crystal	space group	case	functional	work function [eV]
CaMo6S8	R-3	(01-12) surface	DFT (r2SCAN)	5.18
Li2BaPd2	I4/mmm	(110) surface	DFT (r2SCAN)	2.65